DFT results

r2SCAN with HSE06 band edges gives a Ga-for-C substitution in 4H-silicon carbide in P6₃mc (at the 2b Wyckoff position, CN = 4 (Si), d_avg = 1.88 Å, growth conditions most favourable for incorporation, Δμ(Ga) = 0 eV, Δμ(C) = -0.59 eV, zero = pure element) (remark: not converged with the cell's size; not checked against measurements) an E_f(q = +2, E_F = E_VBM) of 3.98 eV, an E_f(q = +1, E_F = E_VBM) of 4.70 eV, an E_f(q = 0, E_F = E_VBM) of 6.02 eV, an E_f(q = -1, E_F = E_VBM) of 7.82 eV and a formation energy (E_F = E_g/2) of 6.02 eV.

LAK on r2SCAN geometries gives an O atom (bonded to 4 In; 2.98 Å from the defect) at interstitial H (charge -1; as H on metal; nearest metals In at 1.9 Å, In at 2.2 Å, In at 2.6 Å, In at 3.2 Å and In at 3.3 Å) in amorphous multicomponent oxide with In, Ga and Zn cations in a mole ratio of 10:1:1 (remark: such values missed their lab check; a learned potential made the glass; usually not the lowest form at this charge) a ¹⁷O quadrupolar coupling constant C_Q of -1.53 MHz.

r2SCAN gives an O atom (bonded to 1 In and 2 Ga at 1.85 to 2.23 Å) (the lower in coupling of 2 such) in amorphous In-Ga-Zn oxide (In:Ga:Zn = 1:2:1) (defect-free, quenched sample 1) (remark: such values missed their lab check; a learned potential made the glass) a ¹⁷O quadrupolar coupling constant C_Q of 4.48 MHz and a η (EFG) of 0.37.

scalar-relativistic LDA predicts that a pair of neutral Tc and Cs atoms in vacuum (unrestricted formalism, lowest electronic state obtained) (remark: unlike r2SCAN's) has a difference between the numbers of majority- and minority-spin electrons at 0.5 Å of 2, a difference between the numbers of majority- and minority-spin electrons at 1.8 Å of 2, a difference between the numbers of majority- and minority-spin electrons at 2 Å of 2 and a difference between the numbers of majority- and minority-spin electrons at 2.4 Å of 2.

r2SCAN+rVV10 predicts that O3 adsorbed on α-cristobalite SiO2(101) with 4.9 single silanols per nm² (coverage 0.61 per nm², intact) has a sum of the net atomic Bader charges over the adsorbate of 0.00 e and a vacuum energy level shift on adsorption of -0.13 eV.

HSE06 predicts that C in an interstitial position paired with substitutional Sn in diamond cubic silicon in Fd3̄m (ground-state configuration in each charge state) has a relaxation volume of the defect with charge 0 of 19.2 Å³, a lower bound over defect orientations of the formation energy change per unit tensile biaxial strain in the (001) plane, defect charge 0 of -236 meV/%, a (dE_f/dε_∥)_max over orientations, (001) biaxial strain, tension positive, q = 0 of 29 meV/%, a minimum ∂E_form/∂ε over orientations, uniaxial tension along [110] with lateral relaxation, charge state 0 of -146 meV/% and a rate of change of the formation energy with uniaxial-stress tensile strain along [110], q = 0, highest value over orientations of 65 meV/%.

r2SCAN predicts that an O vacancy (charge +1; the missing O was bonded to 1 In and 3 Zn; nearest metals Zn at 1.7 Å, In at 1.8 Å, Zn at 2.2 Å, Zn at 2.7 Å and In at 3.2 Å) in amorphous In-Zn oxide (In:Zn = 1:2) (remark: not checked against measurements; a learned potential made the glass; it may ionize in a larger cell; this form is never the stable one in HSE06) has a root-mean-square width of the entire electron spin resonance spectrum arising from indium, gallium and hydrogen hyperfine interactions of 189.3 mT, an rms width of the whole ESR spectrum from In, Ga and H hyperfine coupling with the dominant nucleus omitted of 25.9 mT and a participation ratio (PR) of the spin density as a fraction of a roughly 160-atom cell of 0.088.

ωB97M-V//ωB97X-D3(BJ) predicts that loss of neutral NH₂ from WF₅(NH₂)⁻ to form WF₅⁻ in the gas phase (remark: not checked against measurements) has a 0 K dissociation energy of 3.66 eV.

r2SCAN predicts that GaN:Ca,Si (25 and 25 cat%, respectively), layered hexagonal structure with the layers fixed flat (fully relaxed Ga₂₄Ca₁₂Si₁₂N₄₈ supercell, one special quasi-random structure) (remark: the same calculation in HSE06 missed its lab check) has a calculated band gap (counting any defect levels) of 1.2 eV.

r2SCAN predicts that an O atom (bonded to 2 In and 1 Zn; 3.54 Å from the defect) at interstitial H (charge -1; as a hydroxyl; nearest metals Ga at 2.4 Å, Zn at 2.8 Å, In at 2.9 Å, Ga at 3.0 Å and Ga at 3.2 Å) in InGaZnO₄ (amorphous, low density, 5.24 g/cm³) (remark: such values missed their lab check; a learned potential made the glass; it may ionize in a larger cell; metals trap two of the electrons, and in HSE06 such forms are almost never as stable as charge +1; includes a lasting rearrangement of the glass) has a ¹⁷O quadrupolar coupling constant C_Q of 4.38 MHz and a η (EFG) of 0.59.

HSE06 + Boltzmann transport with a constant mean free path predicts that the Y-Mg-Cu compound YMgCu₄ in F4̄3m (r2SCAN-relaxed structure) (remark: the same calculation in r2SCAN missed its lab check) has a low-field ordinary Hall constant at 295 K (positive if hole-like) of -1.24 ×10⁻¹⁰ m³/C.

scalar-relativistic r2SCAN gives a pair of neutral H and I atoms in vacuum (lowest state found, a positive value means I is the positive end of the dipole) a dipole moment μ at an interatomic distance of 1.2 Å of -0.54 D and a dipole moment μ at an interatomic distance of 1.3 Å of -0.50 D.

harmonic transition-state theory on rev-vdW-DF2 predicts that dissociation of adsorbed CH₂OH into HCHO* and H* on Si-terminated t-MoSi₂(112) (tetragonal) (remark: this method missed its lab check on barriers) has a log10 of the rate constant of the forward reaction in s⁻¹ at 200 °C of 3.3, a log10 of the rate constant of the forward reaction in s⁻¹ at 300 °C of 4.7, a log10 of the rate constant of the forward reaction in s⁻¹ at 400 °C of 5.8 and a log10 of the backward rate constant in site⁻¹ s⁻¹ at 300 °C and unit coverages of -0.4.

PBEsol ΔSCF on r2SCAN+rVV10 geometries gives a surface Zr atom (bonded to 6 O, and to N of the adsorbate; 1.8 Å below the adsorbate-free surface's top heavy atom; one of 2 alike) beside reacted benzotriazole (split into C6H4N3 (on Zr) and H (on O)) on hydroxylated monoclinic ZrO2(-111), with 4.5 bridging OH per nm² (coverage 0.75 per nm²) (remark: its lab check passed, but had no case like this; other products may be lower; less sure for a transition metal in a compound) a zirconium 3d5/2 core-electron binding energy shift (ΔCEBE) from the same level in the substrate of 0.01 eV.

ωB97M-V//ωB97X-D3(BJ) gives the gas-phase dissociative ionization e⁻ + BMeEt → BMe⁺ + C2H5 + 2 e⁻ (remark: not checked against measurements) a minimum energy thermochemically required for the reaction at 0 K of 11.75 eV.

PBEsol on r2SCAN+rVV10 geometries gives a free-standing (001) film of 7 cation layers cut from θ (C2/m) Al2O3 (indexed on a 11.8 × 2.9 × 5.6 Å cell, bare) (remark: not checked against measurements) a specific surface energy (mean of both faces) of 1.8 J m⁻², an energy relative to the bulk α (corundum, R-3c) phase of 371.4 meV per cation, an energy of the crystal that it was cut from relative to the bulk α (corundum, R-3c) phase of 94.7 meV per cation and an absolute electrostatic potential energy difference between the vacuum regions on either side of the slab of 1.66 eV.

LAK on r2SCAN geometries gives the metal atom (of those within 4 Å) whose 1s level changes most at interstitial H (charge +1) in amorphous In-Ga oxide (In:Ga = 3:1) (remark: such values missed their lab check; a learned potential made the glass; some sites aren't minima in HSE06; some sites include a lasting rearrangement of the glass) an arithmetic mean of the unsigned ⁷¹Ga quadrupole couplings C_Q (eQV_zz/h) at 4 such gallium sites of 17.0 MHz, a smallest absolute ⁷¹Ga NQCC (C_Q) across 4 sites where that atom is Ga of 12.9 MHz, a maximum magnitude of C_Q(⁷¹Ga) over 4 such Ga sites of 20.4 MHz and a std. dev. (1σ) of abs(C_Q) for ⁷¹Ga over 4 sites where the atom is Ga of 3.9 MHz.

LDA gives hexagonal SrSnO₃ with 4H stacking (zero applied stress) (remark: not checked against measurements; the 4H hexagonal cell's phonons weren't tested) a total energy with respect to the perovskite phase of 530.7 meV per formula unit.

rev-vdW-DF2 gives CH₃N(CH)CCH* dissociation into CH₃NCCH* and CH* on the Al/Co-terminated CoAl(110) surface a d_TS(N-C), breaking bond of 2.03 angstrom, a magnitude of the imaginary vibrational wavenumber at the saddle point, slab kept rigid of 301 cm-1, a q_ads(TS), net Bader charge of -1.90 e and a ZPE difference between transition state and initial state of -0.10 eV.

scalar-relativistic r2SCAN predicts that a pair of neutral Li and Fe atoms in vacuum (lowest-energy state found, with respect to the isolated atoms) (remark: not checked against measurements) has a pair potential V(r) at r = 1.3 Å of 3.548 eV, a pair potential V(r) at r = 1.4 Å of 2.230 eV, a pair potential V(r) at r = 1.5 Å of 1.269 eV, a pair potential V(r) at r = 1.6 Å of 0.546 eV, a pair potential V(r) at r = 1.8 Å of -0.405 eV and a pair potential V(r) at r = 2 Å of -0.898 eV.

r2SCAN+rVV10 gives one Fe atom on unsupported monolayer h-BN with one missing N atom (remark: not checked against measurements; leaving the opening costs more) a top-to-bottom penetration barrier (E_b) from the as-landed adsorbed state of 3.09 eV and a penetration barrier from below, relative to the landing site of 3.09 eV.

r2SCAN gives the polar o-phase of HfO₂ (Pca2₁) (epitaxially strained to the (001) plane of the polar phase at -2% biaxial strain, in its own lowest-energy orientation) (remark: not checked against measurements) an energy referenced to the polar Pca21 film of -22.9 meV per formula unit.

scalar-relativistic Hartree-Fock predicts that a pair of neutral Ta and Pt atoms in vacuum (lowest-energy state found, with respect to the isolated atoms) (remark: not checked against measurements) has a pair potential V(r) at r = 1 Å of 291.7 eV.

DD-PBE0 predicts that oxygen vacancy (V_O) in amorphous indium zinc oxide with In:Zn = 1:5 (sample #5 (150 atoms), Fermi level at the CBM, relative to ½O₂) (remark: a learned potential made the glass; not checked against measurements) has an E_f at the most stable site (q = +2) of 2.76 eV and an E_f at the most stable site (q = 0) of 2.27 eV.